BaCaTi2O6 (space group Fm-3m) by PET-OMat-S (machine-learned potential) -> volume 12 Å³ per atom
CoPt2NiSi4 (space group Pm) by PBE -> lattice constant a 5.374 Å, lattice constant b 3.428 Å, lattice constant c 5.906 Å, density 9.467 g/cm³, mean distance to the nearest neighbour 2.326 Å, β of the conventional cell 90.15 °
CdWMoO6, sheet by r2SCAN -> density of states within about 0.2 eV of the Fermi level 0.335 states/eV per atom
Ga3Al2P5 (space group Cm) by LDA -> shortest distance from P to its first shell of neighbours 2.339 Å, longest distance from P to its first shell of neighbours 2.354 Å
Fe3Ag3Sb2 (space group P4mm) by r2SCAN -> density of states within about 0.2 eV of the Fermi level 0.444 states/eV per atom, spin polarisation near the Fermi level -37.42 %, largest spin moment on one atom 2.796 μB
ordered In0.25Ga0.75P0.25As0.75 (space group Pm), under uniaxial strain of -2.25% in the [010] direction, other dimensions fixed by PBEsol -> energy relative to the unstrained cell 5.037 meV/atom, uniaxial stress, positive in tension -3.011 GPa
ordered Mg0.5Zn0.5F2 (space group Cmmm), [010] axis strained uniaxially by -0.8% by LDA -> lowest optical phonon at the zone centre (negative if imaginary) 45.20 cm⁻¹
NbSiC2 (space group P3m1) by PET-OMAD-S (machine-learned potential) (remark: without LO-TO splitting) -> highest zone-center phonon frequency 776 cm⁻¹
MgGe2ZrO5 (space group P3m1) by r2SCAN+rVV10 (remark: without LO-TO splitting) -> highest zone-center phonon frequency 746 cm⁻¹
MoReS6 (space group P4/m), at 4 gigapascals by RPBE+SOC -> calculated band gap 0.0 eV
GaBNAs (space group Pmm2) by LDA -> formation energy -0.3 eV per atom
ordered Si0.5Sn0.5 (space group I-4m2) by PBE -> density of states within about 0.2 eV of the Fermi level 0.416 states/eV per atom, mean Fermi velocity 12.19 10⁵ m/s
zinc dichloride (ZnCl2), freestanding sheet by AM05 -> calculated smallest direct gap 5.003 eV
ordered InP0.75As0.25 (space group Amm2) by PBEsol -> volume 26 Å³ per atom
La2YAl3O9 (space group Cmmm), (001) in-plane biaxial strain of +3% by PBE -> energy relative to the unstrained cell 20.15 meV/atom, mean in-plane stress, positive in tension 9.698 GPa
CoZrH3 (space group Cmcm), in the ferromagnetic phase by vdW-DF2 -> calculated band gap 0.0 eV
TaWC2 (space group P4/mmm) by r2SCAN -> volume 11 Å³ per atom
ordered W0.5Mo0.5S2 (space group P-6m2), (0001) in-plane biaxial strain of +3% by GFN1-xTB (tight binding) (remark: doubtful: it relaxed to a cell whose proportions differ from the given one's by over 8%) -> energy relative to the unstrained cell 19.63 meV/atom, mean in-plane stress, positive in tension 5.788 GPa
orthorhombic lead(II) chloride, [100] axis strained uniaxially by +1.6% by PBEsol -> calculated band gap 3.8 eV [lab value: unstrained PbCl2 (orthorhombic, Pnma): band gap 4.86 eV (5 K, from n=1 and n=2 excitons, assumed hydrogenic, exciton series)]
K4BeP2 (space group R-3m) by PBE (remark: without LO-TO splitting) -> highest zone-center phonon frequency 844 cm⁻¹
PtZnO2 (space group P4/nmm), (001) in-plane biaxial strain of -1.5% by rev-vdW-DF2 -> strain normal to the (001) plane 1.234 %
Zr4HgGeC2 (space group P-6m2) by r2SCAN+rVV10 -> density of states within about 0.2 eV of the Fermi level 0.400 states/eV per atom
Li4TiCO6 (space group C2) by MACE-MPA-0 (machine-learned potential) -> formation energy -2.3 eV per atom
Al3P2As (space group P3m1) by PBEsol -> elastic constant C13 43.67 GPa, elastic constant C33 157.6 GPa, elastic constant C44 38.37 GPa
CaNa2ZrS4 (space group Pc) by SevenNet-l3i5 (machine-learned potential) (remark: without LO-TO splitting) -> highest zone-center phonon frequency 331 cm⁻¹
ordered W0.5Mo0.5S0.25Se1.75 (space group P3m1), (0001) in-plane biaxial strain of -1.5% by GFN1-xTB (tight binding) -> hole mass (harmonic mean over directions) 1.390 m_e, energy relative to the unstrained cell 4.945 meV/atom, mean in-plane stress, positive in tension -2.846 GPa
ScZnInO4 (space group R3m) by MACE-MPA-0 (machine-learned potential) -> lowest optical phonon at the zone centre (negative if imaginary) 77.66 cm⁻¹
PtCoSi2 (space group Pmc2_1) by PBE -> volume 13 Å³ per atom
ordered Ge0.5Si0.5O2 (space group C2), at 3 gigapascals by PET-MAD-S 1.6 (machine-learned potential) -> volume 14 Å³ per atom
Ru7Rh (space group Amm2) by LDA -> density of states within about 0.2 eV of the Fermi level 0.832 states/eV per atom
Pt4SeS7, sheet, +0.5% biaxial strain in its plane by HSE06@PBE -> calculated band gap 2.5 eV
CdI2-type hafnium disulphide, (0001) in-plane biaxial strain of +1.5% by HSE06@PBE -> calculated smallest direct gap 2.833 eV